First-principles data

## La2MnTiO6 (P21/c)
GGA-PBE results
calculated direct band gap: 0.94 eV

## CrReB (P4/mbm)
r²SCAN results
largest atomic magnetic moment: 1.09 Bohr magnetons
magnetic polarization J: 0.00 T
spin polarization ratio at the Fermi energy (absolute value): 0.0 %
energy of the lowest non-ferromagnetic order relative to the ferromagnetic state: -11 meV per magnetic atom

## YCoNi$_2$ (R$\bar{3}$m, rhombohedral)
GGA-PBEsol results
total magnetic moment per atom: 0.35 Bohr magnetons per atom

## Sr2GeSe4 (Ama2)
HSEsol results
total magnetic moment per atom: 0.00 Bohr magnetons per atom

## Mg$_3$Cd$_2$Te$_5$ (C2, monoclinic)
r2SCANh results
calculated band gap E$_g$: 2.78 eV

## CsBaBr$_3$ (R3c, rhombohedral)
HSEsol results
average volume per atom: 45.5 Å^3/atom

## PrPt$_5$ (P6/mmm, hexagonal)
GGA-PBE results
ΔH$_f$: -0.70 eV/atom

## Sc$_2$MgAl (Fm$\bar{3}$m, cubic)
r²SCAN results
ΔH$_f$: -0.30 eV/atom